Crystal & Space group & System & Theory & Average volume per atom [Å³ per atom] \\
\hline
CdSnAsSb & Cc, #9 & ε_[001] = -1%, uniaxial & optPBE-vdW & 33.0 \\
Ni4AgPdSn8 & C2/m, #12 & (001) biaxial strain, ε = -2% & r2SCAN & 19.0 \\
ZrTi2SnS8 & C2/m & - & GFN1-xTB (tight binding) & 19.2 \\
BeAu2GeO4 & I-4 & - & HSE06 & 12.0 \\
SrMnIrAs2 & F222, #22 & ε_[001] = -1.6%, uniaxial & optPBE-vdW & 20.3 \\
YMn2GeSi & I4mm, #107 & - & LDA & 15.1 \\
MgCdTe2 & P-3m1, #164 & - & r2SCAN & 27.4 \\
SrMg5Pb2O & Cm & - & MACE-MPA-0 (machine-learned potential) & 22.6 \\